First-principles data

NbMoCu2Al8 (P312), neutral antisite Mo on the Cu sublattice (next to 9 Al and 3 Mo), supercell of 36 atoms | v2-sregTM | density of states within about 0.4 eV of the Fermi energy 0.532 states/eV per atom
Y3InN2 (P63/mmc), neutral antisite Y on the In sublattice, supercell of 36 atoms | HSE06 hybrid DFT | density of states within about 0.4 eV of the Fermi energy 0.399 states/eV per atom
Sc2Mo2C3 (P-1) | OFR2 | density of states within about 0.4 eV of the Fermi energy 0.390 states/eV per atom
Ba2PtSi (Amm2), Rb incorporated on the Ba sublattice (next to 6 Ba, 3 Pt and 4 Si), 1/16 substitution | HSE06 hybrid DFT | density of states within about 0.4 eV of the Fermi energy 0.421 states/eV per atom
ordered Sr1.5Ca1.5Sn5 (C2) | DFT (PBEsol) | density of states within about 0.4 eV of the Fermi energy 0.398 states/eV per atom | G_VRH 20.70 GPa | Hill Young's modulus E_H 52.55 GPa | ω_max(Γ) of the simulation cell 160.8 cm⁻¹ | Sr3Sn5–Ca3Sn5 mixing energy (Cmcm endmembers as reference) 15.09 meV atom⁻¹ | Poisson's ratio from the Hill-averaged bulk and shear moduli 0.269
CoNiCu5 (I4mm), Pt incorporated on the Ni sublattice, 1/5 substitution | r2SCAN meta-GGA | density of states within about 0.4 eV of the Fermi energy 0.515 states/eV per atom | spin polarization P close to the Fermi level -42.50 % | total spin moment m_s of the cell 11.76 μ_B | highest spin moment of any atom 2.021 μ_B
Ag2GaS3 (Cc), As incorporated on the S sublattice (site 3 of 3), 1/24 substitution | HSEsol | density of states within about 0.4 eV of the Fermi energy 0.399 states/eV per atom
Mg2ZrPt3 (P4/mmm), neutral antisite Zr on the Pt sublattice (next to 8 Mg and 4 Pt), supercell of 24 atoms | DFT (PBEsol) | density of states within about 0.4 eV of the Fermi energy 0.606 states/eV per atom
Mg2Pt9Ag (P4/mmm), Au substituting for Mg, 1 in 8 | HSE06 hybrid DFT | density of states within about 0.4 eV of the Fermi energy 0.619 states/eV per atom
NiAuSn4 (P4/mmm), neutral antisite Sn on the Au sublattice, supercell of 24 atoms | vdW-DF-C09 | density of states within about 0.4 eV of the Fermi energy 0.484 states/eV per atom
MgCu2O4 (Imma), neutral Li interstitial, 28-atom cell | r²SCAN+rVV10 | density of states within about 0.4 eV of the Fermi energy 0.234 states/eV per atom | spin polarization P close to the Fermi level -54.20 % | total spin moment m_s of the cell 4.993 μ_B | highest spin moment of any atom 0.976 μ_B
FeIr3Rh12 (P4/mmm), Ag incorporated on the Rh sublattice (site 1 of 5), 8.33% Ag-doped | r²SCAN+rVV10 | density of states within about 0.4 eV of the Fermi energy 1.123 states/eV per atom | spin polarization P close to the Fermi level -0.51 % | total spin moment m_s of the cell 4.386 μ_B | highest spin moment of any atom 3.418 μ_B